NbTi on amorphous HfO2 was studied in r2SCAN (remark: a learned potential made the glass), where its vacuum work function of the separated metal slab equals 3.70 eV and its W_sep (unrelaxed) equals 3.88 J/m².

Ag(110) on top of RbSmS₂(10-14) was studied in r²SCAN+rVV10 (remark: this method failed a lab check: work of separation), where its ideal work of separation equals 0.986 J/m².